DFT results

formula; case; theory; remark; XPS chemical shift of Ru 3d5/2 from the substrate component [eV]
clean RuAl(110) surface; "surface Ru atom (bonded to H, 6 Al and 4 Ru, and to Si of the adsorbate; 0.1 Å above the adsorbate-free surface's top heavy atom; one of 2 alike) beside reacted SiH2Cl2 (split into ClSi (on Ru), 2 × H (on Ru) and Cl (on Al and Ru)), at a coverage of 1.00/nm²"; PBEsol ΔSCF on r2SCAN+rVV10 geometries; "its lab check passed, but had no case like this; other products may be lower"; 0.31